DFT results

the reaction Ru(acac)2(CO)2* → Ru(acac)(CO)2* + acac* on Ru(0001) precovered with 15.7 Zn per nm², 1.59 nm² cell, acac: acetylacetonate | RPBE//rev-vdW-DF2 (remark: DFT didn't follow the whole path) | apparent activation energy relative to the gas-phase reactant 2.21 eV